Simulation summary

[rev-vdW-DF2//r2SCAN+rVV10] bare Mo(110) slab, reaction Mo(NtBu)2(NMe2)2 → Mo(NtBu)(NMe2)2* + NtBu* (Mo(NtBu)2(NMe2)2 = bis(tert-butylimido)bis(dimethylamido)molybdenum) at a full inhibitor layer of ethanol (bound by EtOH → C2H5O* + ½ H2; 5.9 per nm²), less one molecule per cell,, 1.54 nm² periodic slab model (remark: not checked against measurements; a higher saddle may lie on the way; a lower path may exist; from a constrained structure, not a true saddle; the reference layer relaxed to a lower form): apparent barrier (transition state vs. separated reactants) = 3.80 eV, reaction barrier from the adsorbed state = 4.45 eV, ΔE_TS = E_TS(with inhibitor) − E_TS(without inhibitor), best site on each surface = 8.00 eV
[a collision-limit estimate on CCSD(T)//PBE0-D3(BJ)] the gas-phase reaction RhCp(CO)(thf) → RhCp(CO) + THF, thf: tetrahydrofuran (remark: not checked against measurements; a ground state's spin is unsure): log10 of the upper limit to the high-pressure-limit rate constant (s⁻¹) at 200 °C = 7.2, log10 of the upper limit to the high-pressure-limit rate constant (s⁻¹) at 300 °C = 9.3, log10 of the upper limit to the high-pressure-limit rate constant (s⁻¹) at 400 °C = 10.7
[r2SCAN + T-matrix and Boltzmann transport] 2H-AlN, point defect Ru_Al, [defect] = 1×10²⁰ cm⁻³, q = +1, ignoring scattering from mobile carriers (remark: this method missed its lab check on dopants that give free carriers): average phonon-defect scattering rate at 2 THz due to the mass difference only = 1.1 ns⁻¹, average phonon-defect scattering rate at 3 THz due to the mass difference only = 8.9 ns⁻¹, average phonon-defect scattering rate at 4 THz due to the mass difference only = 64 ns⁻¹, average phonon-defect scattering rate at 6 THz due to the mass difference only = 180 ns⁻¹, average phonon-defect scattering rate at 8 THz due to the mass difference only = 59 ns⁻¹, average phonon-defect scattering rate at 12 THz due to the mass difference only = 65 ns⁻¹
[ωB97M-V//ωB97X-D3(BJ)] gaseous WF2Cl⁻, anion of: chlorodifluorotungsten: ground-state multiplicity = 3
[RPBE//rev-vdW-DF2] SiHI2(ads) → SiI2(ads) + H(ads) on NiSi(010) (Ni/Si termination, b < a < c) (remark: a bond is so stretched that an adsorbate may be little more than its pieces; the barrier may be far too high, as the path may not begin at the reactant's lowest pose): barrier height from the adsorbed reactant to the transition state = 0.19 eV
[DFT (r2SCAN)] a-InGaZnO (In:Ga:Zn = 2:2:1), O atom (bonded to 2 Ga and 1 Zn; 3.47 Å from the defect) at interstitial H (charge +1; as a hydroxyl; nearest metals Ga at 2.3 Å, Zn at 2.6 Å, Ga at 2.9 Å, In at 3.1 Å and Ga at 3.2 Å) (remark: not checked against measurements; a learned potential made the glass; includes a lasting rearrangement of the glass; without the cell's charged background, about 0.2 eV higher per unit of positive charge; with the core hole its sign may differ): initial-state oxygen 1s core-electron binding energy minus its mean value in the film without defects = 0.34 eV, initial-state O 1s core-level binding energy shift relative to the same atom in the defect-free structure = 0.04 eV
[TASK] hexagonal intermetallic LaCu2 in P6/mmm (remark: not checked against measurements): specific Sharvin conductance, (0001) plane = 0.515 ×10¹⁵ S/m², specific Sharvin conductance, (10-10) plane = 0.687 ×10¹⁵ S/m², specific Sharvin conductance, (11-20) plane = 0.713 ×10¹⁵ S/m², specific Sharvin conductance, (10-11) plane = 0.647 ×10¹⁵ S/m², ⟨G/A⟩ in the ballistic limit, averaged over all plane normals = 0.661 ×10¹⁵ S/m²
[LAK on r2SCAN geometries] amorphous InGaZnO4 of low density (4.75 g/cm³), O atom (bonded to 1 In, 1 Ga and 1 Zn; to 1 In, 1 Ga and 2 Zn without the defect; 2.56 Å from the defect) at an O vacancy (charge +2; the missing O was bonded to 1 In, 1 Ga and 1 Zn; nearest metals Zn at 2.3 Å, In at 3.3 Å, Ga at 3.3 Å and In at 3.6 Å) (remark: such values missed their lab check; a learned potential made the glass): oxygen-17 quadrupolar coupling C_Q = -3.23 MHz